Calculated properties

formula & space group & system & method & remark & zero phonon line (electron capture at charge 0) [eV] & relaxation energy (electron capture at charge 0) [eV] & mean phonon energy (electron capture at charge 0) [meV] & lower bound on the Huang Rhys factor (electron capture at charge 0) & classical barrier to nonradiative capture (electron capture at charge 0) [eV] & emission width at 300 K (electron capture at charge 0) [eV] \\
\hline
sinoite (Si2ON2) & - & scandium incorporated on the silicon sublattice (Sc_Si) & r2SCAN with HSE06 band edges + a polaron self-interaction correction & this method missed its lab check on levels & 5.23 & 1.07 & 85 & 12.6 & 4.02 & 0.74 \\
tetragonal BaTiO3 & No. 99 & iron incorporated on the titanium sublattice (Fe_Ti) & r2SCAN with HSE06 band edges & the perfect host is probably unstable at 0 K; a charge may not be stable; this method missed its lab check on levels & 2.15 & 1.29 & 69 & 18.7 & 0.14 & 0.75 \\